DFT results

Formula & Theory & Minimum atom–atom distance between film and substrate [Å] & Interface dipole barrier [eV] \\
\hline
Ag(111)/TiO2(100) (P42/mnm) & r2SCAN+rVV10 & 2.42 & -0.813 \\
Al(111)/SrCaGe(001) & r2SCAN+rVV10 & 2.50 & 1.57 \\
NiS(02-21)/GeS(100) & r2SCAN+rVV10 & 2.20 & 0.930 \\
Re(0001)/PdF4(100) & r2SCAN+rVV10 & 1.88 & -4.59 \\
ScSb(100)/Bi2Se3O10(11-1) & r2SCAN+rVV10 & 1.98 & -0.0185 \\
W5Si3(110)/CaNb2O4(011) & r2SCAN+rVV10 & 1.93 & 1.46 \\
P6/mmm YSi2(10-10) on P4/nmm ThOS(001) & r2SCAN+rVV10 & 2.90 & -0.453 \\
Al(100)/Ag3PO4(100) & r2SCAN+rVV10 & 1.83 & -0.677 \\